amorphous Si56La30Ti14 oxide / r²SCAN+rVV10 (remark: a learned potential made the glass; this method failed its lab check; its conductivities tend to be low) / Allen-Feldman thermal conductivity (100 K) 0.372 W/(m K) / Allen-Feldman thermal conductivity (150 K) 0.497 W/(m K) / Allen-Feldman thermal conductivity (200 K) 0.584 W/(m K) / Allen-Feldman thermal conductivity (250 K) 0.646 W/(m K) / Allen-Feldman thermal conductivity (400 K) 0.755 W/(m K) / Allen-Feldman thermal conductivity (500 K) 0.795 W/(m K)
amorphous 77TiO2-9.8Nb2O5-5.2Ga2O3-8ZrO2 (mol%) / r²SCAN+rVV10 (remark: a learned potential made the glass; this method failed its lab check; its conductivities tend to be low) / Allen-Feldman thermal conductivity (600 K) 1.29 W/(m K)
amorphous As31Ge27Te42 / r²SCAN+rVV10 (remark: a learned potential made the glass; this method failed its lab check; its conductivities tend to be low) / Allen-Feldman thermal conductivity (600 K) 0.143 W/(m K)
amorphous Ge20P10Se70 / r²SCAN+rVV10 (remark: a learned potential made the glass; this method failed its lab check; its conductivities tend to be low) / Allen-Feldman thermal conductivity (600 K) 0.146 W/(m K)
amorphous 34.2Al2O3-65.8HfO2 (mol%) / r²SCAN+rVV10 (remark: a learned potential made the glass; this method failed its lab check; its conductivities tend to be low) / Allen-Feldman thermal conductivity (600 K) 1.10 W/(m K)
amorphous 84ZrO2-16TiO2 (mol%) / r²SCAN+rVV10 (remark: a learned potential made the glass; this method failed its lab check; its conductivities tend to be low) / Allen-Feldman thermal conductivity (100 K) 0.496 W/(m K) / Allen-Feldman thermal conductivity (150 K) 0.719 W/(m K) / Allen-Feldman thermal conductivity (200 K) 0.878 W/(m K) / Allen-Feldman thermal conductivity (250 K) 0.990 W/(m K) / Allen-Feldman thermal conductivity (400 K) 1.16 W/(m K) / Allen-Feldman thermal conductivity (500 K) 1.22 W/(m K)
amorphous Sn66W18Ge16 oxide / r²SCAN+rVV10 (remark: a learned potential made the glass; this method failed its lab check; its conductivities tend to be low) / Allen-Feldman thermal conductivity (100 K) 0.342 W/(m K) / Allen-Feldman thermal conductivity (150 K) 0.446 W/(m K) / Allen-Feldman thermal conductivity (200 K) 0.516 W/(m K) / Allen-Feldman thermal conductivity (250 K) 0.565 W/(m K) / Allen-Feldman thermal conductivity (400 K) 0.646 W/(m K) / Allen-Feldman thermal conductivity (500 K) 0.672 W/(m K)
amorphous Sn55Si28In17 oxide / r²SCAN+rVV10 (remark: a learned potential made the glass; this method failed its lab check; its conductivities tend to be low) / Allen-Feldman thermal conductivity (600 K) 0.759 W/(m K)
amorphous La41Si40Zr19 oxide / r²SCAN+rVV10 (remark: a learned potential made the glass; this method failed its lab check; its conductivities tend to be low) / Allen-Feldman thermal conductivity (100 K) 0.365 W/(m K) / Allen-Feldman thermal conductivity (150 K) 0.483 W/(m K) / Allen-Feldman thermal conductivity (200 K) 0.562 W/(m K) / Allen-Feldman thermal conductivity (250 K) 0.617 W/(m K) / Allen-Feldman thermal conductivity (400 K) 0.709 W/(m K) / Allen-Feldman thermal conductivity (500 K) 0.740 W/(m K)
amorphous C54B26Si11N9 at 2.165 g/cm³ / r²SCAN+rVV10 (remark: a learned potential made the glass; this method failed its lab check; its conductivities tend to be low) / Allen-Feldman thermal conductivity (600 K) 1.79 W/(m K)
amorphous As21S79 / r²SCAN+rVV10 (remark: a learned potential made the glass; this method failed its lab check; its conductivities tend to be low) / Allen-Feldman thermal conductivity (600 K) 0.162 W/(m K)
amorphous 62.1HfO2-19.3Y2O3-18.6Al2O3 (mol%) / r²SCAN+rVV10 (remark: a learned potential made the glass; this method failed its lab check; its conductivities tend to be low) / Allen-Feldman thermal conductivity (600 K) 1.00 W/(m K)
amorphous Ta64Zr26Al10 oxide / r²SCAN+rVV10 (remark: a learned potential made the glass; this method failed its lab check; its conductivities tend to be low) / Allen-Feldman thermal conductivity (100 K) 0.378 W/(m K) / Allen-Feldman thermal conductivity (150 K) 0.520 W/(m K) / Allen-Feldman thermal conductivity (200 K) 0.624 W/(m K) / Allen-Feldman thermal conductivity (250 K) 0.700 W/(m K) / Allen-Feldman thermal conductivity (400 K) 0.830 W/(m K) / Allen-Feldman thermal conductivity (500 K) 0.872 W/(m K)
amorphous 77.3TiO2-14.7Nb2O5-8La2O3 (mol%) / r²SCAN+rVV10 (remark: a learned potential made the glass; this method failed its lab check; its conductivities tend to be low) / Allen-Feldman thermal conductivity (100 K) 0.449 W/(m K) / Allen-Feldman thermal conductivity (150 K) 0.641 W/(m K) / Allen-Feldman thermal conductivity (200 K) 0.781 W/(m K) / Allen-Feldman thermal conductivity (250 K) 0.882 W/(m K) / Allen-Feldman thermal conductivity (400 K) 1.05 W/(m K) / Allen-Feldman thermal conductivity (500 K) 1.10 W/(m K)
amorphous 73.4SiO2-26.6B2O3 (mol%) / r²SCAN+rVV10 (remark: a learned potential made the glass; the cells have voids; this method failed its lab check; its conductivities tend to be low) / Allen-Feldman thermal conductivity (600 K) 0.942 W/(m K)
amorphous Ge30Si28Se42 / r²SCAN+rVV10 (remark: a learned potential made the glass; this method failed its lab check; its conductivities tend to be low) / Allen-Feldman thermal conductivity (600 K) 0.227 W/(m K)
amorphous In46Ga37Sn17 oxide / r²SCAN+rVV10 (remark: a learned potential made the glass; this method failed its lab check; its conductivities tend to be low) / Allen-Feldman thermal conductivity (100 K) 0.438 W/(m K) / Allen-Feldman thermal conductivity (150 K) 0.576 W/(m K) / Allen-Feldman thermal conductivity (200 K) 0.669 W/(m K) / Allen-Feldman thermal conductivity (250 K) 0.734 W/(m K) / Allen-Feldman thermal conductivity (400 K) 0.835 W/(m K) / Allen-Feldman thermal conductivity (500 K) 0.865 W/(m K)
amorphous Al93Hf7 oxide / r²SCAN+rVV10 (remark: a learned potential made the glass; this method failed its lab check; its conductivities tend to be low) / Allen-Feldman thermal conductivity (100 K) 0.489 W/(m K) / Allen-Feldman thermal conductivity (150 K) 0.797 W/(m K) / Allen-Feldman thermal conductivity (200 K) 1.04 W/(m K) / Allen-Feldman thermal conductivity (250 K) 1.22 W/(m K) / Allen-Feldman thermal conductivity (400 K) 1.54 W/(m K) / Allen-Feldman thermal conductivity (500 K) 1.64 W/(m K)
amorphous Sb11Te59Se30 / r²SCAN+rVV10 (remark: a learned potential made the glass; this method failed its lab check; its conductivities tend to be low) / Allen-Feldman thermal conductivity (600 K) 0.149 W/(m K)
amorphous Si43Y26Al24B7 oxide / r²SCAN+rVV10 (remark: a learned potential made the glass; this method failed its lab check; its conductivities tend to be low) / Allen-Feldman thermal conductivity (600 K) 0.961 W/(m K)
amorphous 37.9La2O3-62.1SiO2 (mol%) / r²SCAN+rVV10 (remark: a learned potential made the glass; this method failed its lab check; its conductivities tend to be low) / Allen-Feldman thermal conductivity (100 K) 0.355 W/(m K) / Allen-Feldman thermal conductivity (150 K) 0.460 W/(m K) / Allen-Feldman thermal conductivity (200 K) 0.531 W/(m K) / Allen-Feldman thermal conductivity (250 K) 0.580 W/(m K) / Allen-Feldman thermal conductivity (400 K) 0.662 W/(m K) / Allen-Feldman thermal conductivity (500 K) 0.690 W/(m K)
amorphous 45.7Nb2O5-42.5TiO2-11.8Ga2O3 (mol%) / r²SCAN+rVV10 (remark: a learned potential made the glass; this method failed its lab check; its conductivities tend to be low) / Allen-Feldman thermal conductivity (600 K) 1.00 W/(m K)
amorphous Al38La31Hf24Zr7 oxide / r²SCAN+rVV10 (remark: a learned potential made the glass; this method failed its lab check; its conductivities tend to be low) / Allen-Feldman thermal conductivity (600 K) 0.947 W/(m K)
amorphous Si0.57Ca0.22Al0.21O1.198N0.318 / r²SCAN+rVV10 (remark: a learned potential made the glass; this method failed its lab check; its conductivities tend to be low) / Allen-Feldman thermal conductivity (600 K) 1.15 W/(m K)
amorphous As36Ge28S36 / r²SCAN+rVV10 (remark: a learned potential made the glass; this method failed its lab check; its conductivities tend to be low) / Allen-Feldman thermal conductivity (600 K) 0.206 W/(m K)
amorphous B78H22 (1.967 g/cm3) / r²SCAN+rVV10 (remark: a learned potential made the glass; the alloy has partly unmixed; this method failed its lab check; its conductivities tend to be low) / Allen-Feldman thermal conductivity (600 K) 1.37 W/(m K)
amorphous Ge48Si12Se40 / r²SCAN+rVV10 (remark: a learned potential made the glass; this method failed its lab check; its conductivities tend to be low) / Allen-Feldman thermal conductivity (100 K) 0.206 W/(m K) / Allen-Feldman thermal conductivity (150 K) 0.224 W/(m K) / Allen-Feldman thermal conductivity (200 K) 0.232 W/(m K) / Allen-Feldman thermal conductivity (250 K) 0.236 W/(m K) / Allen-Feldman thermal conductivity (400 K) 0.241 W/(m K) / Allen-Feldman thermal conductivity (500 K) 0.242 W/(m K)
amorphous 68.4SiO2-13.2Al2O3-10.5Na2O-7.9B2O3 (mol%) / r²SCAN+rVV10 (remark: a learned potential made the glass; this method failed its lab check; its conductivities tend to be low) / Allen-Feldman thermal conductivity (600 K) 0.948 W/(m K)
amorphous 77Ta2O5-23Al2O3 (mol%) / r²SCAN+rVV10 (remark: a learned potential made the glass; this method failed its lab check; its conductivities tend to be low) / Allen-Feldman thermal conductivity (600 K) 0.787 W/(m K)
amorphous Hf0.53Y0.47O1.24N0.35 / r²SCAN+rVV10 (remark: a learned potential made the glass; this method failed its lab check; its conductivities tend to be low) / Allen-Feldman thermal conductivity (600 K) 0.939 W/(m K)
amorphous 62.4ZrO2-15.6La2O3-22TiO2 (mol%) / r²SCAN+rVV10 (remark: a learned potential made the glass; this method failed its lab check; its conductivities tend to be low) / Allen-Feldman thermal conductivity (600 K) 1.01 W/(m K)
amorphous SiO0.461N1.026 / r²SCAN+rVV10 (remark: a learned potential made the glass; this method failed its lab check; its conductivities tend to be low) / Allen-Feldman thermal conductivity (100 K) 0.456 W/(m K) / Allen-Feldman thermal conductivity (150 K) 0.730 W/(m K) / Allen-Feldman thermal conductivity (200 K) 0.943 W/(m K) / Allen-Feldman thermal conductivity (250 K) 1.10 W/(m K) / Allen-Feldman thermal conductivity (400 K) 1.40 W/(m K) / Allen-Feldman thermal conductivity (500 K) 1.50 W/(m K)